Computed values

We ran PBEsol on r²SCAN+rVV10 geometries on a (111) superlattice of rock-salt MgO and BeO (4 and 2 cation planes in turn, stress-free, space group P21/m, pseudocubic axes a ≤ b ≤ c) (remark: not checked against measurements) and found that its average Born effective charge of Mg along the a axis is 1.94 e, its mean magnesium dynamical effective charge along the b axis is 1.94 e, its Born effective charge along c averaged over all Mg ions is 1.96 e, its average Born effective charge of Be along the a axis is 1.91 e, its mean beryllium dynamical effective charge along the b axis is 1.91 e and its Born effective charge along c averaged over all Be ions is 1.58 e. We ran PBEsol on r²SCAN+rVV10 geometries on rock-salt MgO with 1 Zr for Mg and 1 Mg vacancy in 16 formula units (lowest arrangement found, stress-free, space group I4/mmm, pseudocubic axes a ≤ b ≤ c) (remark: not checked against measurements) and found that its average Born effective charge of Mg along the a axis is 1.99 e, its mean magnesium dynamical effective charge along the b axis is 1.99 e, its Born effective charge along c averaged over all Mg ions is 1.99 e, its average Born effective charge of Zr along the a axis is 4.69 e, its mean zirconium dynamical effective charge along the b axis is 4.69 e and its Born effective charge along c averaged over all Zr ions is 4.51 e.